Simulation summary

formula & symmetry & method & valence spin splitting [meV] & valence spin splitting coefficient α [eV Å] & conduction spin splitting [meV] & conduction spin splitting coefficient α [eV Å] \\
\hline
C15H15F3N2O2S & P-1 & r²SCAN + SOC & 0.00 & 0.00 & 0.00 & 0.00 \\